DFT results

At the optB88-vdW//rev-vdW-DF2 level, the elementary step IrCl(CO)* → IrCl* + CO* on IrAl(110) (Al/Ir termination) precovered with 4.9 I per nm² (1.02 nm² of surface per periodic cell) (remark: the same calculation in rev-vdW-DF2 missed its lab check on clean surfaces' barriers) shows an activation energy (E_a) relative to the adsorbed reactant state of 1.65 eV, an E_TS − E(separately adsorbed products) of 1.94 eV and a difference in gas-referenced transition-state energy between the covered and clean surfaces (covered − clean) of 1.05 eV.
According to r2SCAN+rVV10//rev-vdW-DF2, the reaction CCHCHCHCCHCHC* → CHCHCCHCHCHC* + C* on Pt(111) (remark: the same calculation in rev-vdW-DF2 missed its lab check) has an activation energy (E_a) relative to the adsorbed reactant state of 1.36 eV.
At the rev-vdW-DF2 level, the reaction Mo(CH2CHCH2)Cp(CO)2* → Mo(cyclo[CCHCHCHCH])(CH2CHCH2)(CO)2* + H* on Mo(110) precovered with 9.1 NH per nm² (1.75 nm² cell) (remark: this method missed its lab check on clean surfaces' barriers; the layer has a lower arrangement that the search missed; the barrier may be too high, as the path starts above the reactants' lowest state; the layer rearranges into a higher form than its reference, and a lower one may exist) shows an activation energy (E_a) relative to the adsorbed reactant state of 2.44 eV, an E_TS relative to the gas-phase reactant of -0.59 eV and a difference in gas-referenced transition-state energy between the covered and clean surfaces (covered − clean) of 3.63 eV.
According to optB88-vdW//rev-vdW-DF2, the reaction Al(CH3)2(Cp)* → Al(CH3)2* + (Cp)* on Al-terminated D023-ZrAl3(110) (remark: the same calculation in rev-vdW-DF2 missed its lab check; the barrier may be far too high, as the path may not begin at the reactant's lowest pose) has an activation energy (E_a) relative to the adsorbed reactant state of 0.40 eV and an E_TS relative to the gas-phase reactant of -0.98 eV.
At the rev-vdW-DF2 level, the reaction N2H4* → 2 NH2* on Rh(111) precovered with 1.9 (Cp) per nm² (1.57 nm² cell) (remark: this method missed its lab check on clean surfaces' barriers) shows an activation energy (E_a) relative to the adsorbed reactant state of 0.41 eV and an E_TS − E(separately adsorbed products) of 1.73 eV.
At the rev-vdW-DF2 level, the decomposition of chemisorbed or physisorbed CH₂NHC to surface-bound CHNHC and H on Co/Si-terminated CoSi₂(110) (remark: this method missed its lab check) shows an activation energy (E_a) relative to the adsorbed reactant state of 0.53 eV.
According to rev-vdW-DF2, the reaction CHCHCHCHC* → CCHCHCHC* + H* on Al/Ru-terminated RuAl(110) (remark: this method missed its lab check) has an activation energy (E_a) relative to the adsorbed reactant state of 0.01 eV.
According to optB88-vdW//rev-vdW-DF2, SiH₂Cl₂* → SiHCl₂* + H*, Co/Si-terminated CoSi(100), 3.2 Me-amd nm⁻² precoverage (1.56 nm² cell, Me-amd: N,N'-dimethylacetamidinate) (remark: the same calculation in rev-vdW-DF2 missed its lab check on clean surfaces' barriers; it may split as it lands; the layer has a lower arrangement that the search missed; only an estimate, as no saddle converged) has an activation energy (E_a) relative to the adsorbed reactant state of 0.12 eV.
According to r2SCAN+rVV10//rev-vdW-DF2, the elementary step CHCO* + * → CH* + CO* on Ir(100) (remark: the same calculation in rev-vdW-DF2 missed its lab check) has an activation energy (E_a) relative to the adsorbed reactant state of 0.51 eV.
At the optB88-vdW//rev-vdW-DF2 level, H transfer from adsorbed CH₃NH to the Mo/Si-terminated tetragonal MoSi₂(110) surface to give CH₃N* and H* (remark: the same calculation in rev-vdW-DF2 missed its lab check) shows an activation energy (E_a) relative to the adsorbed reactant state of 1.03 eV.
At the r2SCAN+rVV10//rev-vdW-DF2 level, the reaction CNH* → NH* + C* on Al-terminated NiAl(100) (remark: the same calculation in rev-vdW-DF2 missed its lab check) shows an activation energy (E_a) relative to the adsorbed reactant state of 1.15 eV.
At the r2SCAN+rVV10//rev-vdW-DF2 level, the elementary step SiBr(CH₃)₂* + * → SiBrCH₃* + CH₃* on W(110) (remark: the same calculation in rev-vdW-DF2 missed its lab check) shows an activation energy (E_a) relative to the adsorbed reactant state of 0.43 eV.
According to r2SCAN+rVV10//rev-vdW-DF2, the reaction Ru(dmbd)(CO)3* → Ru(CH3C(CH)C(CH2)CH3)(CO)3* + H* on Ru(0001) precovered with 10.1 H per nm² (1.59 nm² cell, dmbd: 2,3-dimethylbutadiene) (remark: the same calculation in rev-vdW-DF2 missed its lab check on clean surfaces' barriers; a ligand is bound by another atom than usual; the search may have missed a lower arrangement of the layer) has an activation energy (E_a) relative to the adsorbed reactant state of 0.67 eV.
At the optB88-vdW//rev-vdW-DF2 level, the reaction Al(C2H5)2(EtCp)* → Al(C2H5)(EtCp)* + C2H5* on Al/Co-terminated CoAl(110) (remark: the same calculation in rev-vdW-DF2 missed its lab check; an adsorbate's ring lies on the surface, and has nearly left its metal) shows an activation energy (E_a) relative to the adsorbed reactant state of 0.05 eV.
According to optB88-vdW//rev-vdW-DF2, the reaction Al(iPr-amd)(CH3)* → Al(iPr-amd)* + CH3* on Al-terminated Ni2Al3(10-11) (iPr-amd: N,N'-diisopropylacetamidinate) (remark: the same calculation in rev-vdW-DF2 missed its lab check; a much lower path may exist) has an activation energy (E_a) relative to the adsorbed reactant state of 1.20 eV.
At the rev-vdW-DF2 level, the reaction H2* → 2 H* on Si-terminated NiSi2(111) precovered with 7.8 H per nm² (1.15 nm² of surface per periodic cell) (remark: this method missed its lab check on clean surfaces' barriers; DFT didn't follow the whole path) shows an activation energy (E_a) relative to the adsorbed reactant state of 1.05 eV, an E_TS − E(separately adsorbed products) of 0.83 eV, an E_TS relative to the gas-phase reactant of 1.00 eV and a difference in gas-referenced transition-state energy between the covered and clean surfaces (covered − clean) of 0.25 eV.